compound, case, theory, change in potential energy ΔU at t = 10.18 fs [eV], change in potential energy ΔU at t = 22.52 fs [eV], change in potential energy ΔU at t = 35.72 fs [eV], change in potential energy ΔU at t = 55.52 fs [eV], change in potential energy ΔU at t = 77.52 fs [eV]
H-terminated Si(100)-(2×1) (initially one H per dimer atom) with 1.7 H atoms per nm² replaced by Cl, "recoil ejection of Cl from the surface, outward normal impulse on an outermost chlorine atom bound to 1 surface silicon atom, recoil energy 5.013 eV, one trajectory in a 1.18 nm² simulation cell at 0 K", r2SCAN molecular dynamics, 0.89, 2.06, 2.95, 3.76, 4.05